Computed values

- clean Al(111) surface, surface Al atom (bonded to 6 Al, and to Cl and Ti of the adsorbate; 0.3 Å above the adsorbate-free surface's top heavy atom; one of 2 alike) beside intact adsorbed TiCl4, coverage = 0.91/nm2: r²SCAN ΔSCF on r²SCAN+rVV10 geometries (remark: its lab check passed, but had no case like this) Al 2p3/2 core-electron binding energy (CEBE) from E_F on a scale anchored to one measured line 73.13 eV, Al 2p3/2 CLS relative to the substrate component 0.48 eV, initial-state component of the Al 2p3/2 binding energy shift with respect to the substrate line 0.44 eV, final-state relaxation term in BE(Al 2p3/2) − BE(substrate Al 2p3/2) 0.04 eV
- amorphous InGaZnO4 (cooled at 3 K/ps), Ga atom (bonded to 5 O; 3.41 Å from the defect) at an O vacancy holding one H (charge -1; as H on metal; the missing O was bonded to 1 In, 1 Ga and 1 Zn; nearest metals In at 1.7 Å, Ga at 1.8 Å, Zn at 2.1 Å, Zn at 2.8 Å and Ga at 3.1 Å): r²SCAN (remark: such values missed their lab check; a learned potential made the glass; metals trap two of the electrons, and in HSE06 such forms are almost never as stable as charge +1) NQCC C_Q for Ga-71 -18.5 MHz, EFG tensor asymmetry 0.35
- amorphous mixed oxide of indium, gallium and zinc in the atomic proportions 10:1:1, O atom (bonded to 3 In; 3.14 Å from the defect) at interstitial H (charge -1; as a hydroxyl; nearest metals Zn at 2.5 Å, In at 2.6 Å, In at 2.6 Å, In at 3.0 Å and In at 3.3 Å): r²SCAN (remark: not checked against measurements; a learned potential made the glass; it may ionize in a larger cell; metals trap two of the electrons, and in HSE06 such forms are almost never as stable as charge +1; without the cell's charged background, about 0.2 eV higher per unit of positive charge; with the core hole its sign may differ) initial-state O 1s core-level shift (CLS) from the mean O binding energy in the defect-free film -0.19 eV, initial-state ΔBE(O 1s) vs. the same atom without the defect -0.44 eV
- indium monophosphide, substitutional Mo on the In site, dopant-favourable growth limit, (Δμ_Mo, Δμ_In) = (-0.74, 0) eV with respect to the elements: r²SCAN+rVV10 with HSE06 band edges (remark: the defect may not keep this charge in a larger cell; not checked against measurements) defect formation energy at the valence band maximum (q = -2) 6.32 eV
- amorphous indium-gallium oxide (1:2 In:Ga), In atom (bonded to 5 O; 3.79 Å from the defect) at interstitial H (charge +1; as a hydroxyl; nearest metals Ga at 2.4 Å, In at 2.5 Å, Ga at 2.6 Å, In at 2.7 Å and Ga at 2.8 Å): HSE06 on r²SCAN geometries (remark: such values missed their lab check, which had only other elements; a learned potential made the glass) nuclear quadrupole interaction constant C_Q(¹¹⁵In) -291 MHz
- antipolar orthorhombic (Pbca) Hf0.5Zr0.5O2 with Sr on 6.25% of the cation sites and compensating vacancies on 3.12% of the O sites, stress-free, one quasi-random Hf15Zr15Sr2O62 cell: LDA (remark: not checked against measurements) pseudocubic lattice parameter, shortest axis 4.968 Å, intermediate-length cell edge in the pseudocubic setting 5.064 Å, longest pseudocubic lattice constant 5.220 Å
- C diffusion along the Σ7 (321)[-111] symmetric tilt grain boundary in fcc Rh: RPBE (remark: the same calculation in r2SCAN missed its lab check) E_a along [-111], with any defect formation energy included 0.58 eV, E_a along [1-45], with any defect formation energy included 0.80 eV, minimum activation energy over directions, referenced to bulk diffusion -0.96 eV, Q_gb − Q_v + E_seg (minimum over directions, E_seg < 0 for segregation) -1.32 eV
- diffusion of the interstitial H along the (211) twin boundary in θ-CuAl2: RPBE (remark: not checked against measurements) activation energy for migration along [01-1] 0.48 eV, in-plane diffusion barrier ⊥ [01-1] 0.48 eV, lowest activation energy for migration along the boundary minus that in the bulk 0.36 eV, migration barrier in the easiest direction minus the bulk's, plus the segregation energy 0.31 eV